Calculated properties

## Ag5Cl7 [P1]
HSE06 results
net spin moment: 0.00 Bohr magnetons per atom

## LiMoO2 [P-1]
HSEsol results
net spin moment: 0.00 Bohr magnetons per atom